Simulation summary

1. AlGa3N3Sb (space group Cm), under biaxial strain of +2.4% in the (001) plane: r2SCAN+D4 V/N 15 Å³/atom
2. LiRhTe2 (space group P-3m1): SCAN+rVV10 V/N 21 Å³/atom
3. AsBe2Ge2P3 (space group C2): PET-OMat-S (machine-learned potential) V/N 18 Å³/atom
4. BaNb2O6Pb (space group Fm-3m), pressurized to 7.5 GPa: AM05 V/N 13 Å³/atom
5. Cs2F2H4K3Na (space group C2): PET-MAD-S 1.6+D3(BJ) (machine-learned potential) V/N 23 Å³/atom
6. Be2HgS4Zn (space group P-42m), under biaxial strain of -0.5% in the (001) plane: r²SCAN V/N 18 Å³/atom
7. MgRhZr2 (space group P4mm): optB88-vdW V/N 20 Å³/atom
8. Mg2CdZnSe4 (space group Cm): vdW-DF3-opt1 V/N 26 Å³/atom
9. CuGePSe (space group R3m): r²SCAN V/N 20 Å³/atom
10. Au2C8CsN8Rb5 (space group P1): GGA-PBEsol (remark: doubtful: the cell isn't fully relaxed) V/N 22 Å³/atom
11. AsHg2I2 (space group P-1): rVV10 V/N 34 Å³/atom
12. Bi4GeSTe6 (space group P-3m1): DFT-LDA V/N 30 Å³/atom